First-principles data

MS0 predicts that a (11-20) slab of hexagonal RhAl3 (P63/mmc) (6.4 Å thick) (remark: doubtful) has a work function of 4.53 eV.
DFT (r2SCAN) gives a Ge dopant on an Al site (GeAl) in rhombohedral RbAlC2O6 (R-3) (1-in-4 replacement) a substitution energy of 6.43 eV.
DFT (PBEsol) gives orthorhombic NaLiPo2Se2S2 (F222) (remark: doubtful: the k-mesh, or the interpolation on it, may be too coarse) a lattice constant a of 8.196 Å and a lattice constant b of 8.221 Å.
HISS gives a Ge dopant on an Al site (GeAl) in hexagonal Hf3Rh2Al3 (P-62m) (1-in-9 replacement) a density of states within about 0.4 eV of the Fermi level of 0.319 states/eV per atom.